{"formula": "α-cristobalite SiO2(101) with 4.9 Cl per nm²", "case": "etch step (*O)SiCl3 + HF(g) → *OH + SiCl3F(g) (HF breaking the last Si-O back bond; once the site has reacted with 2 HCl), 1.63 nm² cell", "xc": "transition-state theory on HSE06-D3(BJ)//r2SCAN+rVV10 with a CCSD(T) cluster correction", "remark": "r2SCAN+rVV10 missed its lab check on barriers", "log10 of the rate of crossing the barrier in s⁻¹ (from the gas at 1 Torr, per free site, 25 °C)": -10.5, "log10 of the rate of crossing the barrier in s⁻¹ (from the gas at 1 Torr, per free site, 250 °C)": -5.1, "log10 of the rate of crossing the barrier in s⁻¹ (from the gas at 1 Torr, per free site, 600 °C)": -2.1, "log10 of the rate constant of crossing the barrier in s⁻¹ (from the adsorbed state, 25 °C)": -2.9}